Computed values

Task: estimate the EAM (force field) result for Co2NiCu (P3m1).
Answer: compression modulus 157 GPa

Q: What does DFT (PBEsol) give for monoclinic WGaSe₄ (tungsten gallium selenide) (C2/m)?
A: The compression modulus is 66 GPa.

Task: estimate the DFT (r2SCAN) result for hexagonal Hf₃Ti₃CoSb₂ (hafnium titanium cobalt antimonide) (P6̄2m).
Answer: compression modulus 130 GPa

Q: What does MACE-MPA-0 (machine-learned potential) give for tetragonal RhCo₂Ni₂Al₅ intermetallic (P4/mmm)?
A: The compression modulus is 184 GPa.